First-principles data

Sn2C (I-4m2); GGA-PBEsol (remark: without LO-TO splitting); highest optical phonon frequency at Γ: 602 1/cm
Cd1 Pb2 Se4 Sn1 (R3m), ε_[0001] = +1.6%, uniaxial; r²SCAN (remark: without LO-TO splitting); highest optical phonon frequency at Γ: 160 1/cm
Ca2RhCuGa (Imm2); HSE (remark: without LO-TO splitting); highest optical phonon frequency at Γ: 232 1/cm
Cd3 Se1 Te5 Zn3 (P3m1), at a pressure of 2 GPa; Stillinger-Weber (force field) (remark: without LO-TO splitting); highest optical phonon frequency at Γ: 299 1/cm